Calculated properties

formula & space group & functional & result \\
\hline
tetragonal CeRu2Si2 & I4/mmm & PBE & ρ_calc 7.71 g/cc; energy above the convex hull of competing phases -127 meV/atom; cohesion energy 6.27 eV per atom; electronic DOS g(EF) 1.01 per eV per atom \\
monoclinic LiMgMn2O4 & C2/c & PBE+U & computed band gap 1.49 eV \\
trigonal Sr3LuTa7O22 & P312 & r2SCAN & net magnetization 0.00 μ_B/atom \\
tetragonal La2MnP2F2 & P-4m2 & r2SCAN & computed minimum direct band gap 0.72 eV \\